Simulation summary

A (100)-oriented surface of RuIr$_{6}$ (C2/m, no. 12) (12.7 Å slab) was studied in DFT (PBE) (remark: doubtful: it includes the strain energy of another functional's geometry), where its surface energy σ equals 3.12 J m-2.
Within DFT (PBEsol), a (11-20)-oriented surface of aluminium monoxycarbide (Al$_{2}$CO) (P-6m2, no. 187) (5.2 Å slab) is found to have a surface energy σ of 1.42 J m-2.
A (110)-oriented surface of cubic indium(III) nitride (8.9 Å slab) was studied in CHGNet 0.3.0 (machine-learned potential), where its surface energy σ equals 0.71 J m-2.
A (110)-oriented surface of NiCu$_{2}$Al (F-43m, no. 216) (6.0 Å slab) was studied in DFT (PBE) (remark: doubtful: it includes the strain energy of another functional's geometry), where its surface energy σ equals 1.49 J m-2.
The (010) surface of FeAs2 (Pnnm) (17.6 Å film) was studied in PET-OMat-S+D3(BJ) (machine-learned potential), where its surface energy σ equals 1.75 J m-2.
Within MACE-MPA-0 (machine-learned potential), a (110)-oriented surface of CsKO (F-43m, no. 216) (11.7 Å slab) is found to have a surface energy σ of 0.12 J m-2.
A (001)-oriented surface of PtSn4-type IrSn$_{4}$ (12.6 Å slab) was studied in PET-OMat-S (machine-learned potential), where its surface energy σ equals 0.76 J m-2.
In the lab, Au (fcc, Fm-3m) shows a mean surface energy of 1.4 J/m². Within DFT-LDA, a (111)-oriented surface of fcc gold (4.7 Å slab) is found to have a surface energy σ of 1.11 J m-2.